Computed values

compound, space group, case, functional, remark, result
amorphous In-Zn oxide (In:Zn = 2:1), -, "O atom (bonded to 2 In and 2 Zn; 3.71 Å from the defect) at an O vacancy holding one H (charge +1; as H on metal; the missing O was bonded to 3 In and 1 Zn; nearest metals In at 2.1 Å, In at 2.2 Å, In at 2.5 Å, Zn at 2.7 Å and In at 3.6 Å)", r2SCAN meta-GGA, such values missed their lab check; a learned potential made the glass; includes a lasting rearrangement of the glass, nuclear quadrupole coupling constant C_Q of ¹⁷O -2.99 MHz; electric field gradient asymmetry parameter 0.57
Cu3Al, Pmmn, "free-standing 0.63 nm diameter [100] nanowire, with the a axis shorter than b, 11 atoms per repeat, as Al3Cu8", r2SCAN meta-GGA, -, "electronic density of states at the Fermi energy, N(E_F) 0.538 states/(eV atom)"
"layered hexagonal GaN doped with 33.3 cat% Gd, held flat", -, "clamped to the wurtzite phase's (0001) plane at +2% biaxial strain, one quasi-random Ga32Gd16N48 cell", DFT (PBEsol), not checked against measurements, lattice constant a 3.473 Å; lattice constant c 5.051 Å
dimerized 2×1 (100) surface of Si₀.₅Ge₀.₅ with one hydrogen atom chemisorbed on each dimer atom, -, "band of the antisymmetric Hf-N stretch of N bonded to two C and Hf (mixed with the rock of CH3 bonded to N; symmetric N-C stretch of CH3 bonded to N; 2 modes per cell) at the reacting site after the step Si-H* + Hf(NMe2)4 → Si-Hf(NMe2)3* + HNMe2, 1.2 nm² cell", DFT (PBEsol), "not checked against measurements; one random arrangement of the alloy; the product may have lower forms; rough, from few k-points", IR intensity per cell summed over both in-plane directions 80 km/mol